WRuP$_{2}$ (No. 31) by PBEsol → electronic density of states near the Fermi level (within about 0.2 eV) 0.608 states/eV per atom
PtPdSi$_{2}$ (No. 11), (010)-plane biaxial strain: -3% by r2SCAN → electronic density of states near the Fermi level (within about 0.2 eV) 0.196 states/eV per atom, E(ε) − E(0) 20.86 meV per atom, mean in-plane stress σ$_{∥}$ (positive = tensile) -7.877 GPa
MnFe$_{3}$ (No. 123), (110)-plane biaxial strain: -1% by rSCAN → electronic density of states near the Fermi level (within about 0.2 eV) 1.131 states/eV per atom, average v$_{F}$ 3.006 10⁵ m/s, spin polarization near E$_{F}$ -24.14 %, maximum spin magnetic moment on a single atom 2.920 μ_B
CoCu$_{3}$Al$_{5}$ (No. 10) by PBE → electronic density of states near the Fermi level (within about 0.2 eV) 0.438 states/eV per atom, spin polarization near E$_{F}$ -14.11 %, maximum spin magnetic moment on a single atom 0.618 μ_B